Calculations on the (110) surface plane of TiPtCuAl in F4̄3m (d_slab = 8.6 Å) with HSE06 (remark: doubtful: it includes the strain energy of another functional's geometry) yield an E_surf of 1.89 J/m2.

Calculations on the (010) surface plane of IrPtGe₂ in P2₁/m (d_slab = 3.7 Å) with r2SCAN yield an E_surf of 1.11 J/m2.

With PBEsol, we obtain for the (101̄0) surface plane of Mg₃Rh₂NiIn₃ in P6̄2m (d_slab = 13.1 Å) an E_surf of 1.38 J/m2.

Calculations on the (11-20) surface of MgLaPd2 in R-3m (9.0 Å film) with TM (remark: doubtful: it includes the strain energy of another functional's geometry) yield an E_surf of 1.30 J/m2.

With PBEsol, we obtain for the (100) surface of In4AlAs5 in I-4 (14.2 Å film) an E_surf of 0.80 J/m2.

Calculations on the (112̄0) surface plane of YInSe₂ in R3m (d_slab = 6.1 Å) with r2SCAN+SOC (remark: doubtful: it includes the strain energy of another functional's geometry) yield an E_surf of 0.58 J/m2.

With PBEsol, we obtain for the (10-10) surface of Hf6AuAs2 in P-62m (19.3 Å film) an E_surf of 1.86 J/m2.

With PET-OMat-S (machine-learned potential), we obtain for the (11-20) surface of YScSe2 in R3m (3.8 Å film) an E_surf of 0.72 J/m2.

Calculations on the (100) surface plane of TiNbO₄ in Pmma (d_slab = 3.9 Å) with LDA (remark: doubtful: it includes the strain energy of another functional's geometry) yield an E_surf of 0.61 J/m2.

With LDA, we obtain for the (112̄0) surface plane of Hf₄InC₂Sb in P6̄m2 (d_slab = 5.0 Å) (remark: doubtful: it includes the strain energy of another functional's geometry) an E_surf of 2.38 J/m2.

Calculations on the (110) surface plane of MnFe₈ in I4/mmm (d_slab = 5.9 Å) with MACE-MPA-0 (machine-learned potential) yield an E_surf of 2.51 J/m2.

With HSE06, we obtain for the (110) surface of W5Ir4Ni in P4/mmm (5.8 Å film) (remark: doubtful: it includes the strain energy of another functional's geometry) an E_surf of 3.77 J/m2.

Calculations on the (110) surface plane of Fe₅Co₃PdNi in P4mm (d_slab = 5.7 Å) with HISS (remark: doubtful: it includes the strain energy of another functional's geometry) yield an E_surf of 1.86 J/m2.

With PET-OMat-S (machine-learned potential), we obtain for the (110) surface plane of TiPdNiSn in F4̄3m (d_slab = 11.0 Å) an E_surf of 1.20 J/m2.

With LDA, we obtain for the (100) surface plane of BaIn₄Bi₂ in P4₂/mnm (d_slab = 9.1 Å) (remark: doubtful: it includes the strain energy of another functional's geometry) an E_surf of 0.49 J/m2.

Calculations on the (110) surface of Hf2ZrC3 in I4/mmm (6.9 Å film) with PBEsol yield an E_surf of 1.95 J/m2.